Calculations on NiMoTiSi3 (Amm2) with DFT-r2SCAN yield an average volume per atom of 13.6 Å3/atom.

With DFT-PBEsol, we obtain for Ge2Si2C (Imm2) (under an applied pressure of 12 GPa) an average volume per atom of 15.4 Å3/atom.